Relaxed structures from a DFT study of a C vacancy near the interface of nitrided SiO2 on the polar faces of 4H-SiC

They can include metastable forms and reference structures, such as a clean host or a free molecule. Learned potentials proposed many of the starting structures, and made any amorphous part.

A periodic cell (C82H3N13O62Si122), relaxed in r2SCAN:
282
Lattice="11.0972 0 0 -0.4268 11.089 0 -0.4669 -0.38 26.8402" pbc="T T T"
C 7.968 0.722 0.543
C 2.01 2.082 0.712
C 3.272 7.31 0.698
C 0.193 7.972 0.688
C 10.113 2.961 0.794
C 6.326 6.537 0.759
N 4.988 1.399 0.923
C 1.2 5.084 0.862
N 8.357 8.809 0.889
N 5.389 9.588 0.868
N 2.433 10.273 0.942
N 10.526 10.994 0.895
N 7.078 3.629 0.972
N 4.176 4.309 0.974
N 9.236 5.848 1.008
Si 9.709 1.157 1.304
Si 5.012 7.875 1.284
Si 1.979 8.574 1.333
Si 10.029 9.312 1.295
Si 7.086 10.029 1.257
Si 1.559 0.347 1.358
Si 6.663 1.923 1.35
Si 3.741 2.612 1.361
Si 0.748 3.358 1.419
Si 8.761 4.158 1.429
Si 5.826 4.799 1.437
Si 2.928 5.539 1.43
Si 8.033 7.099 1.407
Si 4.122 10.78 1.362
Si -0.172 6.275 1.468
C 1.558 0.404 3.247
C 9.66 1.157 3.206
C 6.69 1.877 3.243
C 4.977 7.796 3.203
C 1.978 8.521 3.231
C 10.108 9.263 3.209
C 7.109 10.051 3.189
C 4.125 10.755 3.25
C 3.696 2.616 3.257
C 0.728 3.364 3.284
C 8.814 4.112 3.297
C 5.839 4.851 3.303
C 2.865 5.589 3.299
C -0.133 6.314 3.319
C 7.964 7.08 3.281
Si 8.819 10.51 3.844
Si 6.256 0.161 3.884
Si 3.271 0.893 3.886
Si 0.274 1.637 3.866
Si 8.385 2.377 3.887
Si 5.41 3.112 3.898
Si 2.436 3.854 3.91
Si 10.529 4.589 3.92
Si 7.54 5.351 3.922
Si 4.568 6.085 3.908
Si 1.576 6.815 3.916
Si 9.674 7.562 3.906
Si 6.683 8.319 3.863
Si 3.694 9.029 3.868
Si 0.705 9.761 3.869
C 0.264 1.649 5.745
C 6.25 0.156 5.793
C 3.271 0.898 5.778
C 8.384 2.377 5.782
C 5.416 3.115 5.786
C 2.431 3.861 5.795
C 10.529 4.604 5.8
C 7.542 5.347 5.803
C 4.567 6.085 5.796
C 1.576 6.825 5.812
C 9.673 7.561 5.792
C 6.68 8.302 5.773
C 3.696 9.026 5.781
C 0.709 9.763 5.766
C 8.816 10.502 5.752
Si 1.544 0.415 6.347
Si 9.664 1.138 6.378
Si 6.682 1.878 6.423
Si 3.714 2.623 6.403
Si 0.713 3.368 6.392
Si 8.815 4.109 6.407
Si 5.838 4.843 6.421
Si 2.864 5.589 6.419
Si -0.14 6.337 6.418
Si 7.966 7.071 6.419
Si 4.982 7.803 6.422
Si 1.996 8.555 6.439
Si 10.102 9.279 6.405
Si 7.109 10.017 6.41
Si 4.108 10.748 6.426
C 1.509 0.45 8.191
C 9.653 1.134 8.257
C 6.677 1.872 8.319
C 3.724 2.622 8.28
C 0.712 3.382 8.272
C 8.813 4.111 8.283
C 5.841 4.834 8.312
C 2.873 5.591 8.299
C -0.135 6.348 8.301
C 7.977 7.061 8.314
C 4.987 7.79 8.316
C 10.109 9.279 8.299
C 7.106 10.006 8.306
C 4.093 10.741 8.345
C 2.001 8.57 8.363
Si 2.01 2.134 8.837
Si 10.939 -0.075 8.889
Si 7.963 0.64 8.933
Si 10.079 2.859 8.858
Si 7.118 3.599 8.941
Si 4.139 4.34 8.949
Si 1.158 5.128 8.89
Si 9.27 5.826 8.938
Si 6.273 6.554 8.949
Si 8.407 8.786 8.943
Si 4.965 1.362 8.962
Si 3.288 7.308 8.973
Si 0.304 8.063 8.977
Si 5.397 9.503 8.961
Si 2.303 10.373 8.961
C 2.048 2.097 10.696
C 10.091 2.838 10.708
C -0.118 -0.094 10.793
C 7.991 0.62 10.832
C 7.137 3.565 10.837
C 1.183 5.116 10.753
C 9.311 5.812 10.842
C 6.314 6.515 10.847
C 8.451 8.771 10.84
C 4.935 1.261 10.862
C 4.165 4.297 10.861
C 3.339 7.226 10.876
C 0.391 8.087 10.891
C 5.452 9.435 10.86
Si 0.735 3.343 11.138
Si 1.641 0.359 11.26
Si 9.717 1.145 11.427
Si 8.877 4.061 11.438
Si 8.022 7.04 11.447
Si 6.68 1.823 11.455
Si 3.706 2.564 11.462
Si 5.882 4.797 11.486
Si 2.867 5.512 11.503
Si -0.066 6.303 11.506
Si 5.036 7.708 11.51
Si 10.163 9.289 11.482
Si 7.149 9.985 11.469
Si 2.177 8.505 11.604
Si 4.113 10.532 11.57
C 0.765 3.312 12.86
C 9.753 1.151 13.322
C 6.704 1.858 13.322
C 8.03 7.041 13.312
C 1.657 0.357 13.411
C 3.711 2.58 13.371
C 8.925 4.033 13.357
C 5.929 4.808 13.401
C 2.853 5.473 13.445
C 5.006 7.695 13.436
C 10.149 9.3 13.394
C 7.144 9.99 13.358
C 4.185 10.669 13.435
C -0.095 6.234 13.46
C 2.017 8.432 13.461
Si 0.404 1.793 13.838
Si 8.434 2.341 13.924
Si 2.241 3.702 13.891
Si -0.347 4.351 13.899
Si 7.688 5.313 13.933
Si 6.295 0.139 13.98
Si 3.367 0.855 14.008
Si 5.443 3.104 13.998
Si 9.709 7.568 13.968
Si 6.736 8.243 13.99
Si 3.732 8.944 14.006
Si 8.839 10.539 13.955
Si 4.582 5.937 14.067
Si 1.595 6.691 14.127
Si 0.762 9.714 14.074
C 0.769 3.243 15.179
O 7.976 5.438 15.549
H 6.748 8.242 15.471
O 3.655 0.953 15.642
O 8.421 2.187 15.565
O 3.549 8.882 15.63
O 8.589 10.74 15.59
N 6.337 0.402 15.723
O 4.578 5.668 15.709
N 9.533 7.764 15.68
N 5.391 3.088 15.76
N 0.772 9.412 15.833
N 1.655 6.758 15.905
Si 7.96 0.756 16.211
Si 5.075 1.449 16.308
H 0.753 3.195 16.267
Si 2.16 8.405 16.326
Si 9.007 6.309 16.444
Si 5.03 4.481 16.742
O 10.372 5.426 16.724
Si -0.595 8.766 16.712
Si 0.622 6.237 17.212
O 6.14 5.157 17.727
O 0.038 7.671 17.745
O 7.961 0.881 17.791
O 3.924 3.923 17.833
O 8.234 6.767 17.759
O 9.777 9.682 17.835
O 4.917 1.51 17.925
O 2.586 8.401 17.862
Si 6.883 6.346 18.529
O 1.164 5.645 18.644
O 5.961 7.673 18.687
O 0.288 0.644 18.835
Si 4.002 2.585 18.76
O 2.521 1.983 18.975
Si 10.018 10.462 19.226
Si 7.636 0.384 19.286
O 6.038 10.342 19.314
Si 2.475 8.849 19.392
O 2.085 10.419 19.401
Si 1.727 0.737 19.582
Si 5.547 8.838 19.738
O 9.009 -0.259 19.804
O 7.437 5.818 19.945
O 3.96 8.776 20.014
O 10.141 6.226 20.135
Si 0.683 6.376 20.051
O 1.438 7.833 20.13
O 7.42 1.729 20.152
O 4.628 2.818 20.223
O -0.371 9.802 20.568
Si 8.803 5.528 20.764
O 8.926 3.899 20.874
O 6.25 8.453 21.136
O 1.411 0.867 21.181
Si 7.919 2.713 21.351
O 1.186 5.642 21.41
Si 5.122 2.627 21.746
Si 0.205 10.672 21.835
O 6.546 3.387 21.912
O 5.422 1.081 22.15
O 8.565 6.146 22.229
O 7.58 10.444 22.169
O 8.655 1.847 22.511
Si 6.598 9.214 22.501
O 10.517 0.04 22.777
O 3.978 3.137 22.754
O 1.257 9.906 22.804
Si 8.965 0.335 23.011
Si 1.285 5.789 23.011
O 5.288 9.81 23.232
O 2.337 6.934 23.448
Si 5.267 0.24 23.525
Si 7.719 6.623 23.497
O 7.325 8.176 23.459
O 1.823 4.384 23.572
O 6.387 5.716 23.668
O -0.109 6.141 23.739
O 3.708 0.234 23.87
Si 3.181 3.671 24.045
Si 2.025 10.368 24.162
O 8.619 0.021 24.579
O 4.579 7.331 24.695
O 6.131 0.867 24.766
O 4.196 4.689 24.788
Si 5.288 5.876 24.832
O 8.623 6.552 24.816
Si 2.982 7.537 24.793
O 2.563 9.072 24.94
O 1.491 0.145 25.123
O 2.646 2.538 25.069
Si 10.112 6.068 25.098
O -0.066 2.176 25.203
O 8.254 2.38 25.343
Si 7.588 0.876 25.509
O 9.964 4.484 25.46
Si 1.411 1.668 25.677
Si 9.718 2.926 25.815
O 2.518 6.714 26.122
O -0.3 7.165 26.119
O 6.122 5.885 26.21
H 0.782 4.717 26.612

A periodic cell (C82H3N13O62Si122, charge -4), relaxed in r2SCAN:
282
Lattice="11.0972 0 0 -0.4268 11.089 0 -0.4669 -0.38 26.8402" pbc="T T T"
C 8.083 0.709 0.483
C 2.018 2.066 0.725
C 3.289 7.285 0.717
C 0.225 7.955 0.716
N 4.954 1.447 0.844
C 10.138 2.954 0.804
C 6.358 6.495 0.778
N 5.402 9.468 0.787
C 1.226 5.059 0.876
N 8.379 8.797 0.911
N 2.479 10.253 0.946
N 10.574 10.963 0.9
N 7.111 3.579 0.983
N 4.2 4.311 0.972
N 9.267 5.827 1.007
Si 9.758 1.13 1.284
Si 3.756 2.616 1.347
Si 5.043 7.82 1.277
Si 2.023 8.585 1.338
Si 10.031 9.288 1.305
Si 6.974 10.155 1.317
Si 1.615 0.298 1.368
Si 6.652 1.678 1.401
Si 0.765 3.336 1.438
Si 8.753 4.126 1.437
Si 5.883 4.745 1.436
Si 2.956 5.524 1.44
Si 8.067 7.107 1.406
Si 4.362 10.816 1.407
Si -0.153 6.254 1.481
C 9.7 1.132 3.208
C 5.016 7.773 3.201
C 2.015 8.497 3.236
C 10.154 9.241 3.224
C 7.17 10.007 3.223
C 1.597 0.384 3.256
C 6.734 1.885 3.277
C 3.732 2.599 3.252
C 0.761 3.338 3.301
C 8.855 4.09 3.307
C 5.87 4.832 3.306
C 2.896 5.569 3.304
C -0.102 6.293 3.331
C 8 7.047 3.288
C 4.155 10.734 3.273
Si 6.313 0.145 3.805
Si 3.31 0.869 3.883
Si 0.316 1.602 3.885
Si 8.424 2.359 3.891
Si 5.455 3.095 3.901
Si 2.474 3.83 3.914
Si 10.562 4.567 3.928
Si 7.573 5.324 3.922
Si 4.604 6.066 3.903
Si 1.611 6.795 3.915
Si 9.704 7.547 3.913
Si 6.731 8.296 3.867
Si 3.732 9.014 3.859
Si 0.75 9.743 3.879
Si 8.861 10.478 3.854
C 6.322 0.143 5.743
C 3.319 0.881 5.775
C 0.326 1.611 5.781
C 8.445 2.354 5.793
C 5.449 3.096 5.795
C 2.464 3.838 5.798
C 10.57 4.579 5.812
C 7.577 5.325 5.81
C 4.598 6.061 5.794
C 1.611 6.799 5.808
C 9.711 7.544 5.806
C 6.716 8.279 5.779
C 3.742 9.003 5.765
C 0.759 9.741 5.784
C 8.87 10.484 5.767
Si 1.621 0.376 6.407
Si 9.72 1.111 6.405
Si 6.731 1.851 6.403
Si 3.745 2.6 6.411
Si 0.754 3.339 6.411
Si 8.854 4.086 6.412
Si 5.868 4.822 6.423
Si 2.894 5.565 6.42
Si -0.102 6.315 6.423
Si 7.998 7.053 6.423
Si 5.014 7.783 6.418
Si 2.046 8.527 6.436
Si 10.149 9.267 6.424
Si 7.149 10.007 6.396
Si 4.199 10.74 6.366
C 4.227 10.745 8.214
C 1.631 0.375 8.285
C 9.724 1.101 8.292
C 6.733 1.866 8.3
C 3.744 2.604 8.285
C 0.748 3.345 8.293
C 8.847 4.098 8.29
C 5.863 4.822 8.316
C 2.893 5.559 8.303
C -0.105 6.328 8.307
C 8.003 7.05 8.32
C 5.009 7.77 8.306
C 2.053 8.526 8.335
C 10.156 9.268 8.326
C 7.157 9.991 8.298
Si 8.004 0.624 8.931
Si 5.013 1.357 8.937
Si 2.048 2.087 8.903
Si 10.11 2.84 8.873
Si 7.144 3.588 8.935
Si 1.179 5.099 8.902
Si 9.291 5.816 8.94
Si 6.288 6.55 8.947
Si 8.439 8.782 8.948
Si 5.433 9.498 8.944
Si -0.054 -0.1 8.956
Si 4.157 4.317 8.954
Si 3.307 7.277 8.974
Si 0.348 8.05 8.976
Si 2.572 10.279 8.966
C 10.079 2.837 10.726
C 7.988 0.62 10.829
C 4.929 1.322 10.804
C 2.019 2.134 10.758
C 7.129 3.576 10.834
C 1.16 5.115 10.772
C 9.288 5.81 10.848
C 6.291 6.534 10.848
C 8.422 8.792 10.849
C 5.337 9.467 10.818
C -0.024 -0.092 10.871
C 4.151 4.311 10.869
C 3.3 7.198 10.878
C 0.348 8.063 10.894
Si 0.716 3.351 11.172
Si 3.506 10.544 11.311
Si 9.727 1.132 11.435
Si 6.632 1.821 11.41
Si 3.707 2.569 11.444
Si 8.852 4.061 11.433
Si 7.997 7.055 11.437
Si 7.038 9.994 11.428
Si 5.863 4.812 11.469
Si 2.85 5.515 11.495
Si -0.094 6.309 11.495
Si 4.982 7.757 11.471
Si 10.154 9.298 11.488
Si 1.716 0.452 11.609
Si 2.117 8.512 11.589
C 0.702 3.321 12.903
C 9.692 1.165 13.338
C 6.637 1.863 13.293
C 7.983 7.054 13.315
C 7.066 10.002 13.329
C 3.658 2.59 13.385
C 8.871 4.043 13.363
C 5.885 4.821 13.398
C 4.947 7.715 13.419
C 10.097 9.309 13.416
C 4.031 10.679 13.372
C 2.808 5.485 13.452
C -0.151 6.246 13.462
C 1.936 8.429 13.492
C 1.525 0.44 13.634
Si 6.16 0.13 13.886
Si 0.313 1.84 13.948
Si 8.359 2.342 13.897
Si 2.19 3.723 13.902
Si -0.406 4.383 13.908
Si 7.637 5.324 13.922
Si 8.765 10.545 13.927
Si 3.293 0.864 14.042
Si 5.389 3.111 13.97
Si 4.537 5.963 14.047
Si 9.662 7.578 13.963
Si 6.668 8.262 13.961
Si 3.657 8.975 13.965
Si 1.54 6.7 14.118
Si 0.701 9.739 14.119
C 0.688 3.336 15.224
H 6.705 8.258 15.446
O 8.342 2.177 15.549
O 7.921 5.445 15.554
O 3.512 8.861 15.617
O 8.516 10.718 15.577
N 6.254 0.391 15.668
O 3.599 0.996 15.688
O 4.556 5.689 15.709
N 9.506 7.753 15.694
N 5.369 3.101 15.753
N 1.594 6.728 15.921
N 0.739 9.392 15.885
Si 7.872 0.734 16.149
Si 5.043 1.46 16.283
H 0.671 3.326 16.314
Si 2.132 8.371 16.303
Si 8.952 6.313 16.442
Si 5.002 4.488 16.715
Si -0.623 8.742 16.728
O 10.295 5.42 16.789
Si 0.569 6.223 17.22
O 7.884 0.848 17.74
O 6.099 5.154 17.74
O 3.904 3.931 17.831
O 8.173 6.792 17.756
O -0.01 7.651 17.786
O 9.737 9.668 17.848
O 4.93 1.522 17.918
O 2.574 8.338 17.853
Si 6.836 6.351 18.525
Si 3.991 2.581 18.731
O 1.128 5.629 18.657
O 5.898 7.665 18.705
O 0.254 0.659 18.809
O 2.505 1.97 18.91
Si 7.591 0.387 19.241
Si 9.986 10.478 19.211
O 6.007 10.333 19.32
O 2.036 10.4 19.325
Si 2.439 8.832 19.358
Si 1.709 0.731 19.523
O 8.981 -0.212 19.776
Si 5.502 8.838 19.75
O 7.401 5.839 19.948
O 3.913 8.798 20.02
O 7.362 1.742 20.093
O 10.106 6.231 20.135
Si 0.651 6.376 20.05
O 1.406 7.836 20.131
O 4.572 2.787 20.22
O -0.395 9.834 20.558
O 8.888 3.889 20.81
Si 8.771 5.522 20.752
O 1.434 0.876 21.127
O 6.205 8.453 21.145
Si 7.877 2.71 21.297
O 1.153 5.649 21.412
Si 5.095 2.613 21.737
Si 0.216 10.706 21.815
O 6.513 3.4 21.859
O 7.629 10.4 22.127
O 5.443 1.082 22.156
O 8.557 6.093 22.233
O 8.614 1.834 22.437
Si 6.618 9.205 22.502
O 10.53 0.11 22.733
O 3.957 3.122 22.743
O 1.27 9.946 22.778
Si 8.964 0.342 22.975
Si 1.269 5.791 23.02
O 5.339 9.829 23.25
O 2.323 6.932 23.442
O 7.349 8.144 23.426
O 1.819 4.379 23.549
Si 7.726 6.587 23.513
Si 5.309 0.257 23.555
O 6.394 5.688 23.667
O -0.123 6.143 23.738
O 3.74 0.235 23.86
Si 3.17 3.662 24.048
Si 2.047 10.38 24.156
O 8.625 0.02 24.523
O 4.584 7.309 24.608
O 6.184 0.892 24.763
O 4.196 4.68 24.759
Si 5.291 5.864 24.837
O 8.633 6.532 24.818
Si 2.995 7.527 24.79
O 2.585 9.067 24.888
O 1.505 0.149 25.098
O 2.642 2.527 25.054
Si 10.126 6.059 25.131
O -0.041 2.171 25.201
O 8.31 2.385 25.291
O 10.001 4.471 25.443
Si 7.653 0.884 25.533
Si 1.421 1.656 25.712
Si 9.75 2.918 25.842
O 2.553 6.71 26.113
O -0.278 7.155 26.122
O 6.118 5.888 26.2
H 0.806 4.689 26.626

A periodic cell (C82H3N13O62Si122, charge -4), relaxed in r2SCAN:
282
Lattice="11.0972 0 0 -0.4268 11.089 0 -0.4669 -0.38 26.8402" pbc="T T T"
C 7.975 0.71 0.533
C 2 2.075 0.717
C 3.274 7.307 0.706
C 0.192 7.963 0.697
C 10.105 2.965 0.797
C 6.325 6.536 0.77
N 5.384 9.569 0.845
N 4.98 1.41 0.896
C 1.205 5.073 0.855
N 8.35 8.81 0.891
N 2.438 10.266 0.932
N 10.529 10.982 0.889
N 7.068 3.621 0.962
N 4.173 4.309 0.968
N 9.237 5.844 0.993
Si 9.705 1.16 1.299
Si 5.01 7.872 1.29
Si 1.982 8.567 1.341
Si 10.026 9.304 1.303
Si 7.064 10.048 1.269
Si 1.557 0.331 1.371
Si 6.668 1.891 1.364
Si 3.74 2.608 1.359
Si 0.738 3.356 1.424
Si 8.757 4.145 1.444
Si 5.829 4.798 1.442
Si 2.927 5.541 1.437
Si 8.036 7.1 1.413
Si 4.15 10.782 1.373
Si -0.172 6.258 1.478
C 1.562 0.399 3.243
C 9.662 1.145 3.203
C 6.695 1.88 3.245
C 3.701 2.612 3.248
C 4.98 7.796 3.207
C 1.982 8.514 3.229
C 10.109 9.251 3.204
C 7.116 10.046 3.19
C 4.131 10.753 3.249
C 0.734 3.356 3.284
C 8.817 4.105 3.301
C 5.84 4.852 3.301
C 2.866 5.584 3.299
C -0.137 6.309 3.321
C 7.959 7.07 3.28
Si 8.827 10.493 3.847
Si 6.265 0.162 3.853
Si 3.278 0.886 3.874
Si 0.28 1.621 3.862
Si 8.39 2.373 3.872
Si 5.422 3.112 3.896
Si 2.446 3.847 3.91
Si 10.53 4.583 3.909
Si 7.545 5.342 3.918
Si 4.572 6.081 3.907
Si 1.574 6.807 3.898
Si 9.669 7.556 3.904
Si 6.698 8.317 3.869
Si 3.694 9.035 3.864
Si 0.708 9.756 3.86
C 0.283 1.637 5.739
C 6.274 0.154 5.773
C 3.29 0.896 5.764
C 8.411 2.364 5.774
C 5.436 3.111 5.783
C 2.448 3.854 5.794
C 10.547 4.585 5.793
C 7.556 5.337 5.805
C 4.577 6.083 5.8
C 1.583 6.807 5.794
C 9.683 7.546 5.79
C 6.69 8.298 5.78
C 3.706 9.024 5.777
C 0.718 9.751 5.753
C 8.832 10.494 5.754
Si 1.563 0.403 6.34
Si 9.689 1.125 6.384
Si 6.709 1.872 6.411
Si 3.732 2.617 6.401
Si 0.732 3.349 6.395
Si 8.834 4.093 6.401
Si 5.85 4.84 6.424
Si 2.87 5.584 6.421
Si -0.131 6.316 6.409
Si 7.975 7.064 6.421
Si 4.986 7.806 6.429
Si 1.997 8.535 6.419
Si 10.113 9.269 6.404
Si 7.121 10.017 6.411
Si 4.136 10.755 6.408
C 1.541 0.424 8.17
C 9.688 1.115 8.263
C 6.713 1.877 8.307
C 3.748 2.625 8.271
C 0.737 3.353 8.274
C 8.833 4.094 8.28
C 5.848 4.839 8.319
C 2.872 5.589 8.308
C -0.136 6.315 8.29
C 7.974 7.056 8.32
C 4.977 7.805 8.329
C 1.985 8.537 8.313
C 10.111 9.261 8.293
C 7.112 10.01 8.315
C 4.126 10.762 8.303
Si -0.109 -0.102 8.918
Si 7.997 0.642 8.942
Si 2.047 2.091 8.863
Si 10.108 2.838 8.866
Si 7.137 3.604 8.938
Si 1.159 5.095 8.9
Si 9.266 5.81 8.935
Si 8.406 8.789 8.948
Si 2.36 10.316 8.911
Si 5.004 1.389 8.953
Si 4.138 4.343 8.955
Si 6.26 6.57 8.954
Si 3.261 7.323 8.976
Si 0.284 8.029 8.964
Si 5.387 9.534 8.969
C 2.121 1.989 10.696
C 10.125 2.813 10.718
C 8.04 0.636 10.843
C 7.165 3.614 10.837
C 1.17 5.062 10.764
C 9.262 5.784 10.838
C 8.395 8.782 10.85
C -0.444 10.927 10.793
C 5.069 1.434 10.852
C 4.147 4.351 10.871
C 6.256 6.571 10.854
C 3.232 7.339 10.89
C 0.225 7.952 10.873
C 5.352 9.541 10.879
Si 2.138 -0.146 11.107
Si 0.802 3.23 11.151
Si 9.827 1.093 11.428
Si 8.896 4.045 11.43
Si 7.987 7.048 11.441
Si 6.754 1.886 11.452
Si 3.707 2.587 11.465
Si 5.869 4.832 11.474
Si 2.833 5.569 11.491
Si -0.124 6.236 11.488
Si 4.95 7.797 11.501
Si 10.133 9.28 11.471
Si 7.101 10.02 11.464
Si 1.863 8.567 11.582
Si 4.07 10.857 11.557
C 0.782 3.269 12.882
C 9.778 1.146 13.335
C 6.726 1.877 13.336
C 8.013 7.045 13.317
C 3.712 2.586 13.411
C 8.931 4.034 13.355
C 5.919 4.826 13.396
C 2.839 5.494 13.439
C 4.974 7.726 13.434
C 10.143 9.293 13.415
C 7.136 10.005 13.365
C -0.117 6.222 13.452
C 1.958 8.448 13.485
C 4.17 10.718 13.475
C 1.617 0.392 13.862
Si 0.432 1.778 13.937
Si 8.464 2.337 13.915
Si 2.24 3.717 13.9
Si -0.335 4.346 13.887
Si 7.68 5.309 13.915
Si 8.851 10.538 13.946
Si 6.289 0.153 13.984
Si 5.448 3.116 13.987
Si 4.564 5.963 14.044
Si 9.701 7.563 13.96
Si 6.712 8.259 13.973
Si 3.685 8.979 13.978
Si 3.331 0.869 14.129
Si 1.572 6.697 14.109
Si 0.74 9.758 14.165
C 0.751 3.335 15.202
H 6.73 8.244 15.459
O 8.479 2.191 15.572
O 7.942 5.414 15.551
O 3.506 8.875 15.62
O 8.623 10.72 15.603
N 6.394 0.423 15.743
O 4.574 5.69 15.704
N 9.529 7.715 15.696
O 3.742 1.011 15.754
N 5.46 3.125 15.77
N 1.626 6.702 15.917
N 0.744 9.335 15.93
Si 8.017 0.758 16.197
Si 5.172 1.493 16.334
H 0.732 3.347 16.293
Si 2.141 8.348 16.32
Si 8.989 6.268 16.434
Si 5.028 4.498 16.718
O 10.331 5.374 16.774
Si -0.612 8.692 16.754
Si 0.6 6.179 17.213
O 8.028 0.883 17.79
O 3.916 3.923 17.814
O 6.102 5.17 17.756
O 8.227 6.737 17.763
O 0.005 7.592 17.805
O 2.614 8.296 17.861
O 9.735 9.601 17.888
O 5.05 1.572 17.971
Si 6.874 6.349 18.525
Si 4.033 2.592 18.74
O 1.15 5.588 18.66
O 5.972 7.691 18.683
O 0.3 0.601 18.799
O 2.571 1.922 18.918
Si 10.015 10.438 19.227
Si 7.659 0.401 19.269
O 2.081 10.365 19.349
O 6.063 10.352 19.31
Si 2.488 8.799 19.363
Si 1.75 0.694 19.523
Si 5.559 8.853 19.732
O 9.03 -0.221 19.829
O 7.415 5.832 19.956
Si 0.671 6.357 20.041
O 3.972 8.784 20.008
O 7.408 1.742 20.137
O 10.124 6.228 20.145
O 1.455 7.803 20.136
O 4.585 2.852 20.234
O -0.365 9.793 20.574
Si 8.784 5.535 20.767
O 8.906 3.904 20.869
O 1.442 0.853 21.124
O 6.262 8.464 21.128
Si 7.901 2.716 21.345
O 1.156 5.631 21.413
Si 5.1 2.635 21.747
Si 0.221 10.688 21.819
O 6.528 3.395 21.9
O 5.418 1.09 22.138
O 8.547 6.144 22.233
O 7.607 10.432 22.172
O 8.638 1.847 22.494
Si 6.608 9.217 22.502
O 10.531 0.087 22.742
O 3.961 3.135 22.76
O 1.27 9.932 22.792
Si 8.975 0.346 23.015
Si 1.254 5.793 23.017
O 5.293 9.823 23.206
O 2.291 6.953 23.44
Si 5.284 0.253 23.526
Si 7.706 6.61 23.514
O 7.315 8.166 23.456
O 1.814 4.392 23.565
O 6.376 5.704 23.665
O -0.144 6.133 23.733
O 3.722 0.249 23.859
Si 3.161 3.671 24.057
Si 2.036 10.387 24.162
O 8.637 0.016 24.57
O 4.559 7.321 24.606
O 6.17 0.866 24.741
O 4.186 4.688 24.776
Si 5.272 5.88 24.834
O 8.612 6.542 24.82
Si 2.97 7.54 24.786
O 2.583 9.084 24.907
O 1.489 0.155 25.101
O 2.622 2.532 25.055
Si 10.102 6.054 25.123
O -0.075 2.162 25.187
O 8.265 2.373 25.319
O 9.961 4.466 25.429
Si 7.616 0.867 25.542
Si 1.394 1.666 25.706
Si 9.721 2.914 25.838
O 2.525 6.724 26.108
O -0.302 7.16 26.108
O 6.095 5.921 26.199
H 0.793 4.708 26.606
